Relaxed structures from a DFT study of an adlayer of atomic Al on Al/Cu-terminated η2-CuAl(001) (axes b < c < a)

They can include metastable forms and reference structures, such as a clean host or a free molecule. Learned potentials proposed many of the starting structures, and made any amorphous part.

A slab (Al65Cu55), relaxed in rev-vdW-DF2 with the first 80 atoms held:
120
Lattice="11.861 0 0 -5.7262 10.3872 0 0 0 27.5" pbc="T T F"
Al 3.222 1.439 6
Cu 5.719 1.651 6.026
Al -0.295 3.516 6
Cu 2.202 3.728 6.026
Al 8.048 5.594 6
Cu -1.315 5.806 6.026
Al 4.531 7.671 6
Cu 7.028 7.883 6.026
Al 1.013 9.749 6
Cu 3.511 9.961 6.026
Al 8.217 1.863 6.053
Al 4.699 3.94 6.053
Al 1.182 6.018 6.053
Al -2.335 8.095 6.053
Al 6.008 10.173 6.053
Cu 1.074 1.818 7.314
Cu 9.417 3.895 7.314
Cu 5.9 5.973 7.314
Cu 2.382 8.05 7.314
Cu -1.135 10.128 7.314
Cu 10.333 1.429 7.399
Cu 6.815 3.507 7.399
Cu 3.298 5.584 7.399
Cu -0.219 7.662 7.399
Cu -3.737 9.739 7.399
Al 5.745 1.694 8.638
Al 2.228 3.772 8.638
Al -1.29 5.849 8.638
Al 7.054 7.926 8.638
Al 3.536 10.004 8.638
Al 2.954 0.985 8.86
Al -0.563 3.063 8.86
Al 7.78 5.14 8.86
Al 4.263 7.217 8.86
Al 0.745 9.295 8.86
Al 0.163 0.276 9.083
Al 8.507 2.353 9.083
Al 4.989 4.431 9.083
Al 1.472 6.508 9.083
Al -2.046 8.586 9.083
Cu 7.436 0.541 10.321
Cu 3.919 2.618 10.321
Cu 0.401 4.696 10.321
Cu -3.116 6.773 10.321
Cu 5.227 8.851 10.321
Cu 4.834 0.152 10.406
Cu 1.317 2.229 10.406
Cu -2.201 4.307 10.406
Cu 6.143 6.384 10.406
Cu 2.625 8.462 10.406
Al 9.552 0.107 11.668
Cu 0.189 0.319 11.694
Al 2.686 0.531 11.72
Al 6.035 2.185 11.668
Cu 8.532 2.397 11.694
Al -0.832 2.608 11.72
Al 2.517 4.262 11.668
Cu 5.015 4.474 11.694
Al 7.512 4.686 11.72
Al -1 6.34 11.668
Cu 1.497 6.551 11.694
Al 3.995 6.763 11.72
Al -4.518 8.417 11.668
Cu -2.02 8.629 11.694
Al 0.477 8.841 11.72
Cu 7.404 0.486 12.982
Cu 3.886 2.564 12.982
Cu 0.369 4.641 12.982
Cu -3.148 6.718 12.982
Cu 5.195 8.796 12.982
Cu 4.802 0.097 13.067
Cu 1.284 2.175 13.067
Cu -2.233 4.252 13.067
Cu 6.111 6.33 13.067
Cu 2.593 8.407 13.067
Al 0.214 0.362 14.305
Al 8.557 2.44 14.305
Al 5.04 4.517 14.305
Al 1.523 6.595 14.305
Al -1.995 8.672 14.305
Al 7.086 7.981 14.54
Al 5.756 1.709 14.551
Al 2.235 3.788 14.551
Al -1.262 5.91 14.552
Al 3.576 10.058 14.552
Al 2.952 0.982 14.694
Al -0.553 3.118 14.772
Al 7.814 5.199 14.791
Al 4.298 7.276 14.791
Al 0.789 9.331 14.772
Cu 6.785 3.318 16.016
Cu 3.148 5.467 16.016
Cu 7.682 0.948 16.055
Cu 10.258 1.306 16.084
Cu 4.152 3.013 16.073
Cu 0.639 5.108 16.055
Cu -0.291 7.537 16.084
Cu -3.835 9.572 16.071
Cu -2.866 7.181 16.188
Cu 5.463 9.267 16.188
Al 5.411 5.146 16.901
Al 0.576 0.982 17.167
Cu 3.019 1.095 17.186
Al -1.627 9.289 17.167
Cu -0.409 3.251 17.334
Cu 0.836 9.521 17.334
Al 8.984 3.001 17.411
Cu 7.845 5.276 17.384
Al -1.547 5.486 17.42
Al 1.808 7.239 17.411
Cu 4.35 7.34 17.384
Al 6.877 7.627 17.432
Al 3.342 9.603 17.42
Al 5.425 1.381 17.468
Al 2.107 3.341 17.468
Al 7.705 1.034 18.811
Al 6.652 3.479 18.756
Al 0.703 5.17 18.811
Al 3.352 5.428 18.756
Al 5.945 6.052 19.429

A slab (Al68Cu55), relaxed in rev-vdW-DF2 with the first 80 atoms held:
123
Lattice="11.861 0 0 -5.7262 10.3872 0 0 0 27.5" pbc="T T F"
Al 3.222 1.439 6
Cu 5.719 1.651 6.026
Al -0.295 3.516 6
Cu 2.202 3.728 6.026
Al 8.048 5.594 6
Cu -1.315 5.806 6.026
Al 4.531 7.671 6
Cu 7.028 7.883 6.026
Al 1.013 9.749 6
Cu 3.511 9.961 6.026
Al 8.217 1.863 6.053
Al 4.699 3.94 6.053
Al 1.182 6.018 6.053
Al -2.335 8.095 6.053
Al 6.008 10.173 6.053
Cu 1.074 1.818 7.314
Cu 9.417 3.895 7.314
Cu 5.9 5.973 7.314
Cu 2.382 8.05 7.314
Cu -1.135 10.128 7.314
Cu 10.333 1.429 7.399
Cu 6.815 3.507 7.399
Cu 3.298 5.584 7.399
Cu -0.219 7.662 7.399
Cu -3.737 9.739 7.399
Al 5.745 1.694 8.638
Al 2.228 3.772 8.638
Al -1.29 5.849 8.638
Al 7.054 7.926 8.638
Al 3.536 10.004 8.638
Al 2.954 0.985 8.86
Al -0.563 3.063 8.86
Al 7.78 5.14 8.86
Al 4.263 7.217 8.86
Al 0.745 9.295 8.86
Al 0.163 0.276 9.083
Al 8.507 2.353 9.083
Al 4.989 4.431 9.083
Al 1.472 6.508 9.083
Al -2.046 8.586 9.083
Cu 7.436 0.541 10.321
Cu 3.919 2.618 10.321
Cu 0.401 4.696 10.321
Cu -3.116 6.773 10.321
Cu 5.227 8.851 10.321
Cu 4.834 0.152 10.406
Cu 1.317 2.229 10.406
Cu -2.201 4.307 10.406
Cu 6.143 6.384 10.406
Cu 2.625 8.462 10.406
Al 9.552 0.107 11.668
Cu 0.189 0.319 11.694
Al 2.686 0.531 11.72
Al 6.035 2.185 11.668
Cu 8.532 2.397 11.694
Al -0.832 2.608 11.72
Al 2.517 4.262 11.668
Cu 5.015 4.474 11.694
Al 7.512 4.686 11.72
Al -1 6.34 11.668
Cu 1.497 6.551 11.694
Al 3.995 6.763 11.72
Al -4.518 8.417 11.668
Cu -2.02 8.629 11.694
Al 0.477 8.841 11.72
Cu 7.404 0.486 12.982
Cu 3.886 2.564 12.982
Cu 0.369 4.641 12.982
Cu -3.148 6.718 12.982
Cu 5.195 8.796 12.982
Cu 4.802 0.097 13.067
Cu 1.284 2.175 13.067
Cu -2.233 4.252 13.067
Cu 6.111 6.33 13.067
Cu 2.593 8.407 13.067
Al 0.214 0.362 14.305
Al 8.557 2.44 14.305
Al 5.04 4.517 14.305
Al 1.523 6.595 14.305
Al -1.995 8.672 14.305
Al 5.763 1.755 14.514
Al 2.25 3.835 14.536
Al -1.244 5.897 14.524
Al 7.104 7.966 14.502
Al 3.559 10.058 14.488
Al 2.979 1.039 14.793
Al -0.545 3.115 14.768
Al 7.814 5.184 14.802
Al 4.292 7.245 14.763
Al 0.766 9.336 14.794
Cu 10.225 1.263 15.989
Cu 6.701 3.382 16.041
Cu -0.277 7.503 16.031
Cu 5.472 9.239 16.04
Cu -3.802 9.57 16.023
Cu 7.641 0.926 16.084
Cu 4.11 2.997 16.089
Cu 3.201 5.439 16.073
Cu -2.87 7.116 16.106
Cu 0.639 5.087 16.18
Al 0.545 0.912 17.243
Al 5.45 1.242 17.311
Al 8.875 2.989 17.265
Cu 4.359 7.373 17.347
Al 6.803 7.471 17.304
Al -1.643 9.196 17.307
Al 3.267 9.547 17.279
Cu -0.535 3.1 17.355
Al 5.283 5.1 17.374
Al -1.481 5.356 17.402
Al 1.918 7.057 17.443
Cu 3.002 1.066 17.471
Al 1.897 3.408 17.468
Cu 7.836 5.23 17.516
Cu 0.81 9.389 17.472
Al 4.049 3.046 18.849
Al 7.624 0.86 18.892
Al 10.274 1.307 18.857
Al 6.676 3.362 18.857
Al -2.851 7.097 18.888
Al -0.211 7.397 18.857
Al 5.401 9.154 18.883
Al -3.816 9.6 18.879

A slab (Al68Cu55), relaxed in rev-vdW-DF2 with the first 80 atoms held:
123
Lattice="11.861 0 0 -5.7262 10.3872 0 0 0 27.5" pbc="T T F"
Al 3.222 1.439 6
Cu 5.719 1.651 6.026
Al -0.295 3.516 6
Cu 2.202 3.728 6.026
Al 8.048 5.594 6
Cu -1.315 5.806 6.026
Al 4.531 7.671 6
Cu 7.028 7.883 6.026
Al 1.013 9.749 6
Cu 3.511 9.961 6.026
Al 8.217 1.863 6.053
Al 4.699 3.94 6.053
Al 1.182 6.018 6.053
Al -2.335 8.095 6.053
Al 6.008 10.173 6.053
Cu 1.074 1.818 7.314
Cu 9.417 3.895 7.314
Cu 5.9 5.973 7.314
Cu 2.382 8.05 7.314
Cu -1.135 10.128 7.314
Cu 10.333 1.429 7.399
Cu 6.815 3.507 7.399
Cu 3.298 5.584 7.399
Cu -0.219 7.662 7.399
Cu -3.737 9.739 7.399
Al 5.745 1.694 8.638
Al 2.228 3.772 8.638
Al -1.29 5.849 8.638
Al 7.054 7.926 8.638
Al 3.536 10.004 8.638
Al 2.954 0.985 8.86
Al -0.563 3.063 8.86
Al 7.78 5.14 8.86
Al 4.263 7.217 8.86
Al 0.745 9.295 8.86
Al 0.163 0.276 9.083
Al 8.507 2.353 9.083
Al 4.989 4.431 9.083
Al 1.472 6.508 9.083
Al -2.046 8.586 9.083
Cu 7.436 0.541 10.321
Cu 3.919 2.618 10.321
Cu 0.401 4.696 10.321
Cu -3.116 6.773 10.321
Cu 5.227 8.851 10.321
Cu 4.834 0.152 10.406
Cu 1.317 2.229 10.406
Cu -2.201 4.307 10.406
Cu 6.143 6.384 10.406
Cu 2.625 8.462 10.406
Al 9.552 0.107 11.668
Cu 0.189 0.319 11.694
Al 2.686 0.531 11.72
Al 6.035 2.185 11.668
Cu 8.532 2.397 11.694
Al -0.832 2.608 11.72
Al 2.517 4.262 11.668
Cu 5.015 4.474 11.694
Al 7.512 4.686 11.72
Al -1 6.34 11.668
Cu 1.497 6.551 11.694
Al 3.995 6.763 11.72
Al -4.518 8.417 11.668
Cu -2.02 8.629 11.694
Al 0.477 8.841 11.72
Cu 7.404 0.486 12.982
Cu 3.886 2.564 12.982
Cu 0.369 4.641 12.982
Cu -3.148 6.718 12.982
Cu 5.195 8.796 12.982
Cu 4.802 0.097 13.067
Cu 1.284 2.175 13.067
Cu -2.233 4.252 13.067
Cu 6.111 6.33 13.067
Cu 2.593 8.407 13.067
Al 0.214 0.362 14.305
Al 8.557 2.44 14.305
Al 5.04 4.517 14.305
Al 1.523 6.595 14.305
Al -1.995 8.672 14.305
Al 5.784 1.739 14.531
Al 2.266 3.813 14.499
Al -1.289 5.907 14.506
Al 7.072 7.985 14.545
Al 3.592 10.063 14.511
Al -0.547 3.09 14.749
Al 2.977 1.024 14.778
Al 7.806 5.183 14.811
Al 4.293 7.283 14.791
Al 0.771 9.331 14.773
Cu 10.274 1.278 16.044
Cu 0.598 5.066 16.002
Cu 3.228 5.426 16.005
Cu -0.388 7.539 16.027
Cu 7.675 0.898 16.103
Cu 4.179 3.02 16.079
Cu 6.767 3.334 16.074
Cu -2.939 7.143 16.092
Cu -3.818 9.594 16.079
Cu 5.495 9.227 16.176
Al 1.797 7.108 17.076
Al 0.564 0.934 17.224
Cu -0.466 3.195 17.344
Al 1.976 3.367 17.287
Al 5.355 5.078 17.345
Al -1.567 5.392 17.301
Al 3.392 9.627 17.304
Cu 3.041 1.156 17.372
Al 5.498 1.227 17.371
Al 8.959 2.872 17.424
Al -1.763 9.242 17.415
Cu 0.778 9.364 17.375
Cu 7.839 5.197 17.51
Cu 4.25 7.317 17.461
Al 6.736 7.538 17.477
Al 7.717 0.762 18.939
Al 4.106 2.982 18.919
Al 6.773 3.288 18.896
Al 3.137 5.545 18.929
Al -2.938 7.179 18.866
Al -0.255 7.517 18.89
Al 0.52 4.921 18.951
Al 2.364 8.365 19.515

A slab (Al68Cu55), relaxed in rev-vdW-DF2 with the first 80 atoms held:
123
Lattice="11.861 0 0 -5.7262 10.3872 0 0 0 27.5" pbc="T T F"
Al 3.222 1.439 6
Cu 5.719 1.651 6.026
Al -0.295 3.516 6
Cu 2.202 3.728 6.026
Al 8.048 5.594 6
Cu -1.315 5.806 6.026
Al 4.531 7.671 6
Cu 7.028 7.883 6.026
Al 1.013 9.749 6
Cu 3.511 9.961 6.026
Al 8.217 1.863 6.053
Al 4.699 3.94 6.053
Al 1.182 6.018 6.053
Al -2.335 8.095 6.053
Al 6.008 10.173 6.053
Cu 1.074 1.818 7.314
Cu 9.417 3.895 7.314
Cu 5.9 5.973 7.314
Cu 2.382 8.05 7.314
Cu -1.135 10.128 7.314
Cu 10.333 1.429 7.399
Cu 6.815 3.507 7.399
Cu 3.298 5.584 7.399
Cu -0.219 7.662 7.399
Cu -3.737 9.739 7.399
Al 5.745 1.694 8.638
Al 2.228 3.772 8.638
Al -1.29 5.849 8.638
Al 7.054 7.926 8.638
Al 3.536 10.004 8.638
Al 2.954 0.985 8.86
Al -0.563 3.063 8.86
Al 7.78 5.14 8.86
Al 4.263 7.217 8.86
Al 0.745 9.295 8.86
Al 0.163 0.276 9.083
Al 8.507 2.353 9.083
Al 4.989 4.431 9.083
Al 1.472 6.508 9.083
Al -2.046 8.586 9.083
Cu 7.436 0.541 10.321
Cu 3.919 2.618 10.321
Cu 0.401 4.696 10.321
Cu -3.116 6.773 10.321
Cu 5.227 8.851 10.321
Cu 4.834 0.152 10.406
Cu 1.317 2.229 10.406
Cu -2.201 4.307 10.406
Cu 6.143 6.384 10.406
Cu 2.625 8.462 10.406
Al 9.552 0.107 11.668
Cu 0.189 0.319 11.694
Al 2.686 0.531 11.72
Al 6.035 2.185 11.668
Cu 8.532 2.397 11.694
Al -0.832 2.608 11.72
Al 2.517 4.262 11.668
Cu 5.015 4.474 11.694
Al 7.512 4.686 11.72
Al -1 6.34 11.668
Cu 1.497 6.551 11.694
Al 3.995 6.763 11.72
Al -4.518 8.417 11.668
Cu -2.02 8.629 11.694
Al 0.477 8.841 11.72
Cu 7.404 0.486 12.982
Cu 3.886 2.564 12.982
Cu 0.369 4.641 12.982
Cu -3.148 6.718 12.982
Cu 5.195 8.796 12.982
Cu 4.802 0.097 13.067
Cu 1.284 2.175 13.067
Cu -2.233 4.252 13.067
Cu 6.111 6.33 13.067
Cu 2.593 8.407 13.067
Al 0.214 0.362 14.305
Al 8.557 2.44 14.305
Al 5.04 4.517 14.305
Al 1.523 6.595 14.305
Al -1.995 8.672 14.305
Al 5.783 1.758 14.508
Al 2.249 3.814 14.518
Al -1.277 5.911 14.53
Al 7.1 7.97 14.53
Al 3.566 10.045 14.516
Al 3 1.032 14.794
Al -0.558 3.111 14.75
Al 7.816 5.203 14.811
Al 4.303 7.248 14.753
Al 0.766 9.358 14.796
Cu 10.242 1.262 16.002
Cu 6.736 3.371 16.04
Cu 3.195 5.423 16.001
Cu -0.314 7.535 16.038
Cu -3.802 9.595 16.038
Cu 7.688 0.913 16.1
Cu 4.123 3.018 16.099
Cu 0.616 5.099 16.108
Cu 5.478 9.238 16.122
Cu -2.886 7.163 16.158
Al 0.591 0.992 17.198
Al 1.884 7.213 17.213
Al 5.506 1.289 17.315
Al 8.918 3.025 17.28
Cu -0.521 3.157 17.315
Al 5.379 5.112 17.279
Cu 4.324 7.297 17.316
Al -1.64 9.276 17.357
Cu 3.041 1.15 17.485
Al 1.898 3.455 17.455
Cu 7.867 5.286 17.509
Al -1.446 5.411 17.456
Al 6.744 7.57 17.451
Cu 0.846 9.449 17.486
Al 3.408 9.554 17.45
Al 7.75 0.935 18.849
Al 10.405 1.268 18.833
Al 3.14 5.571 18.843
Al 4.114 3.08 18.851
Al 6.765 3.419 18.901
Al -2.838 7.251 18.852
Al -0.17 7.471 18.855
Al -3.945 9.692 18.851

A slab (Al68Cu55), relaxed in rev-vdW-DF2 with the first 80 atoms held:
123
Lattice="11.861 0 0 -5.7262 10.3872 0 0 0 27.5" pbc="T T F"
Al 3.222 1.439 6
Cu 5.719 1.651 6.026
Al -0.295 3.516 6
Cu 2.202 3.728 6.026
Al 8.048 5.594 6
Cu -1.315 5.806 6.026
Al 4.531 7.671 6
Cu 7.028 7.883 6.026
Al 1.013 9.749 6
Cu 3.511 9.961 6.026
Al 8.217 1.863 6.053
Al 4.699 3.94 6.053
Al 1.182 6.018 6.053
Al -2.335 8.095 6.053
Al 6.008 10.173 6.053
Cu 1.074 1.818 7.314
Cu 9.417 3.895 7.314
Cu 5.9 5.973 7.314
Cu 2.382 8.05 7.314
Cu -1.135 10.128 7.314
Cu 10.333 1.429 7.399
Cu 6.815 3.507 7.399
Cu 3.298 5.584 7.399
Cu -0.219 7.662 7.399
Cu -3.737 9.739 7.399
Al 5.745 1.694 8.638
Al 2.228 3.772 8.638
Al -1.29 5.849 8.638
Al 7.054 7.926 8.638
Al 3.536 10.004 8.638
Al 2.954 0.985 8.86
Al -0.563 3.063 8.86
Al 7.78 5.14 8.86
Al 4.263 7.217 8.86
Al 0.745 9.295 8.86
Al 0.163 0.276 9.083
Al 8.507 2.353 9.083
Al 4.989 4.431 9.083
Al 1.472 6.508 9.083
Al -2.046 8.586 9.083
Cu 7.436 0.541 10.321
Cu 3.919 2.618 10.321
Cu 0.401 4.696 10.321
Cu -3.116 6.773 10.321
Cu 5.227 8.851 10.321
Cu 4.834 0.152 10.406
Cu 1.317 2.229 10.406
Cu -2.201 4.307 10.406
Cu 6.143 6.384 10.406
Cu 2.625 8.462 10.406
Al 9.552 0.107 11.668
Cu 0.189 0.319 11.694
Al 2.686 0.531 11.72
Al 6.035 2.185 11.668
Cu 8.532 2.397 11.694
Al -0.832 2.608 11.72
Al 2.517 4.262 11.668
Cu 5.015 4.474 11.694
Al 7.512 4.686 11.72
Al -1 6.34 11.668
Cu 1.497 6.551 11.694
Al 3.995 6.763 11.72
Al -4.518 8.417 11.668
Cu -2.02 8.629 11.694
Al 0.477 8.841 11.72
Cu 7.404 0.486 12.982
Cu 3.886 2.564 12.982
Cu 0.369 4.641 12.982
Cu -3.148 6.718 12.982
Cu 5.195 8.796 12.982
Cu 4.802 0.097 13.067
Cu 1.284 2.175 13.067
Cu -2.233 4.252 13.067
Cu 6.111 6.33 13.067
Cu 2.593 8.407 13.067
Al 0.214 0.362 14.305
Al 8.557 2.44 14.305
Al 5.04 4.517 14.305
Al 1.523 6.595 14.305
Al -1.995 8.672 14.305
Al 5.756 1.748 14.518
Al 2.238 3.824 14.521
Al 3.589 10.072 14.469
Al -1.288 5.896 14.569
Al 7.124 7.965 14.563
Al 2.968 1.03 14.782
Al -0.544 3.124 14.769
Al 7.821 5.188 14.799
Al 4.303 7.261 14.762
Al 0.766 9.335 14.78
Cu 10.274 1.277 15.959
Cu 6.714 3.354 16.027
Cu 3.207 5.432 16.017
Cu -0.354 7.557 16.023
Cu 7.645 0.927 16.071
Cu 4.129 3.044 16.084
Cu 5.521 9.205 16.085
Cu -3.772 9.583 16.108
Cu 0.574 5.09 16.173
Cu -2.875 7.159 16.234
Al 1.836 7.21 17.007
Al 8.908 3.025 17.22
Al 3.356 9.646 17.178
Al 0.595 0.855 17.333
Cu -0.534 3.125 17.349
Al 5.377 5.123 17.31
Cu 3.053 1.174 17.372
Al 5.504 1.287 17.366
Al 1.887 3.395 17.418
Cu 7.841 5.23 17.404
Cu 4.314 7.353 17.356
Al 6.893 7.542 17.549
Al -1.713 9.235 17.489
Cu 0.846 9.429 17.46
Al -1.494 5.484 17.616
Al 10.313 1.315 18.826
Al 4.096 3.087 18.847
Al 3.04 5.562 18.786
Al 6.758 3.4 18.875
Al -0.192 7.471 18.9
Al 7.687 0.827 18.974
Al 5.318 9.092 19.068
Al 2.552 8.264 19.461

A slab (Al70Cu55), relaxed in rev-vdW-DF2 with the first 80 atoms held:
125
Lattice="11.861 0 0 -5.7262 10.3872 0 0 0 27.5" pbc="T T F"
Al 3.222 1.439 6
Cu 5.719 1.651 6.026
Al -0.295 3.516 6
Cu 2.202 3.728 6.026
Al 8.048 5.594 6
Cu -1.315 5.806 6.026
Al 4.531 7.671 6
Cu 7.028 7.883 6.026
Al 1.013 9.749 6
Cu 3.511 9.961 6.026
Al 8.217 1.863 6.053
Al 4.699 3.94 6.053
Al 1.182 6.018 6.053
Al -2.335 8.095 6.053
Al 6.008 10.173 6.053
Cu 1.074 1.818 7.314
Cu 9.417 3.895 7.314
Cu 5.9 5.973 7.314
Cu 2.382 8.05 7.314
Cu -1.135 10.128 7.314
Cu 10.333 1.429 7.399
Cu 6.815 3.507 7.399
Cu 3.298 5.584 7.399
Cu -0.219 7.662 7.399
Cu -3.737 9.739 7.399
Al 5.745 1.694 8.638
Al 2.228 3.772 8.638
Al -1.29 5.849 8.638
Al 7.054 7.926 8.638
Al 3.536 10.004 8.638
Al 2.954 0.985 8.86
Al -0.563 3.063 8.86
Al 7.78 5.14 8.86
Al 4.263 7.217 8.86
Al 0.745 9.295 8.86
Al 0.163 0.276 9.083
Al 8.507 2.353 9.083
Al 4.989 4.431 9.083
Al 1.472 6.508 9.083
Al -2.046 8.586 9.083
Cu 7.436 0.541 10.321
Cu 3.919 2.618 10.321
Cu 0.401 4.696 10.321
Cu -3.116 6.773 10.321
Cu 5.227 8.851 10.321
Cu 4.834 0.152 10.406
Cu 1.317 2.229 10.406
Cu -2.201 4.307 10.406
Cu 6.143 6.384 10.406
Cu 2.625 8.462 10.406
Al 9.552 0.107 11.668
Cu 0.189 0.319 11.694
Al 2.686 0.531 11.72
Al 6.035 2.185 11.668
Cu 8.532 2.397 11.694
Al -0.832 2.608 11.72
Al 2.517 4.262 11.668
Cu 5.015 4.474 11.694
Al 7.512 4.686 11.72
Al -1 6.34 11.668
Cu 1.497 6.551 11.694
Al 3.995 6.763 11.72
Al -4.518 8.417 11.668
Cu -2.02 8.629 11.694
Al 0.477 8.841 11.72
Cu 7.404 0.486 12.982
Cu 3.886 2.564 12.982
Cu 0.369 4.641 12.982
Cu -3.148 6.718 12.982
Cu 5.195 8.796 12.982
Cu 4.802 0.097 13.067
Cu 1.284 2.175 13.067
Cu -2.233 4.252 13.067
Cu 6.111 6.33 13.067
Cu 2.593 8.407 13.067
Al 0.214 0.362 14.305
Al 8.557 2.44 14.305
Al 5.04 4.517 14.305
Al 1.523 6.595 14.305
Al -1.995 8.672 14.305
Al 5.776 1.745 14.507
Al 2.258 3.823 14.506
Al -1.259 5.9 14.506
Al 7.084 7.977 14.507
Al 3.567 10.055 14.507
Al 2.983 1.035 14.798
Al -0.535 3.112 14.798
Al 7.809 5.189 14.797
Al 4.292 7.267 14.798
Al 0.774 9.344 14.798
Cu 10.242 1.277 16.022
Cu 6.724 3.354 16.022
Cu 3.207 5.432 16.022
Cu -0.311 7.509 16.022
Cu -3.828 9.586 16.022
Cu 7.652 0.911 16.104
Cu 4.135 2.989 16.104
Cu 0.618 5.066 16.104
Cu -2.9 7.143 16.104
Cu 5.443 9.221 16.104
Al 0.522 0.885 17.303
Al 5.462 1.221 17.3
Al 8.866 2.962 17.303
Al 1.945 3.299 17.299
Al 5.348 5.039 17.304
Al -1.572 5.375 17.298
Al 1.831 7.117 17.303
Al 6.771 7.453 17.299
Al -1.687 9.194 17.304
Al 3.253 9.531 17.299
Cu 2.991 1.05 17.533
Cu -0.527 3.127 17.533
Cu 7.817 5.204 17.532
Cu 4.3 7.282 17.533
Cu 0.782 9.359 17.533
Al 10.233 1.261 18.94
Al 6.714 3.341 18.941
Al 3.197 5.418 18.941
Al -0.32 7.494 18.94
Al -3.84 9.572 18.94
Al 7.592 0.809 18.963
Al 4.074 2.887 18.963
Al 0.557 4.964 18.963
Al -2.96 7.041 18.963
Al 5.382 9.118 18.964

A slab (Al70Cu55), relaxed in rev-vdW-DF2 with the first 80 atoms held:
125
Lattice="11.861 0 0 -5.7262 10.3872 0 0 0 27.5" pbc="T T F"
Al 3.222 1.439 6
Cu 5.719 1.651 6.026
Al -0.295 3.516 6
Cu 2.202 3.728 6.026
Al 8.048 5.594 6
Cu -1.315 5.806 6.026
Al 4.531 7.671 6
Cu 7.028 7.883 6.026
Al 1.013 9.749 6
Cu 3.511 9.961 6.026
Al 8.217 1.863 6.053
Al 4.699 3.94 6.053
Al 1.182 6.018 6.053
Al -2.335 8.095 6.053
Al 6.008 10.173 6.053
Cu 1.074 1.818 7.314
Cu 9.417 3.895 7.314
Cu 5.9 5.973 7.314
Cu 2.382 8.05 7.314
Cu -1.135 10.128 7.314
Cu 10.333 1.429 7.399
Cu 6.815 3.507 7.399
Cu 3.298 5.584 7.399
Cu -0.219 7.662 7.399
Cu -3.737 9.739 7.399
Al 5.745 1.694 8.638
Al 2.228 3.772 8.638
Al -1.29 5.849 8.638
Al 7.054 7.926 8.638
Al 3.536 10.004 8.638
Al 2.954 0.985 8.86
Al -0.563 3.063 8.86
Al 7.78 5.14 8.86
Al 4.263 7.217 8.86
Al 0.745 9.295 8.86
Al 0.163 0.276 9.083
Al 8.507 2.353 9.083
Al 4.989 4.431 9.083
Al 1.472 6.508 9.083
Al -2.046 8.586 9.083
Cu 7.436 0.541 10.321
Cu 3.919 2.618 10.321
Cu 0.401 4.696 10.321
Cu -3.116 6.773 10.321
Cu 5.227 8.851 10.321
Cu 4.834 0.152 10.406
Cu 1.317 2.229 10.406
Cu -2.201 4.307 10.406
Cu 6.143 6.384 10.406
Cu 2.625 8.462 10.406
Al 9.552 0.107 11.668
Cu 0.189 0.319 11.694
Al 2.686 0.531 11.72
Al 6.035 2.185 11.668
Cu 8.532 2.397 11.694
Al -0.832 2.608 11.72
Al 2.517 4.262 11.668
Cu 5.015 4.474 11.694
Al 7.512 4.686 11.72
Al -1 6.34 11.668
Cu 1.497 6.551 11.694
Al 3.995 6.763 11.72
Al -4.518 8.417 11.668
Cu -2.02 8.629 11.694
Al 0.477 8.841 11.72
Cu 7.404 0.486 12.982
Cu 3.886 2.564 12.982
Cu 0.369 4.641 12.982
Cu -3.148 6.718 12.982
Cu 5.195 8.796 12.982
Cu 4.802 0.097 13.067
Cu 1.284 2.175 13.067
Cu -2.233 4.252 13.067
Cu 6.111 6.33 13.067
Cu 2.593 8.407 13.067
Al 0.214 0.362 14.305
Al 8.557 2.44 14.305
Al 5.04 4.517 14.305
Al 1.523 6.595 14.305
Al -1.995 8.672 14.305
Al 5.751 1.759 14.536
Al 2.265 3.809 14.527
Al -1.275 5.9 14.527
Al 7.107 7.963 14.536
Al 3.575 10.069 14.474
Al -0.533 3.114 14.749
Al 2.986 1.042 14.824
Al 7.815 5.195 14.824
Al 4.291 7.259 14.779
Al 0.768 9.34 14.778
Cu 10.251 1.29 15.943
Cu 3.234 5.415 16.043
Cu -0.336 7.524 16.043
Cu 7.633 0.939 16.079
Cu 6.707 3.382 16.066
Cu 0.622 5.07 16.128
Cu 5.481 9.215 16.079
Cu -3.794 9.584 16.066
Cu 4.123 3.006 16.162
Cu -2.876 7.139 16.162
Al 1.897 7.229 16.981
Al 0.542 0.917 17.247
Al 8.885 2.996 17.245
Al 3.352 9.693 17.229
Cu -0.536 3.109 17.336
Al 5.508 1.272 17.402
Al 5.357 5.105 17.396
Al 6.799 7.515 17.402
Al -1.633 9.233 17.396
Al 1.892 3.407 17.456
Al -1.447 5.38 17.456
Cu 4.319 7.371 17.465
Cu 0.852 9.419 17.464
Cu 3.014 1.115 17.574
Cu 7.865 5.255 17.574
Al 10.303 1.38 18.909
Al 2.987 5.569 18.865
Al -0.082 7.382 18.866
Al 4.081 3.087 18.951
Al 6.754 3.344 18.952
Al -2.784 7.141 18.951
Al -3.849 9.607 18.952
Al 7.669 0.759 19.089
Al 5.306 9.162 19.089
Al 2.517 8.278 19.563
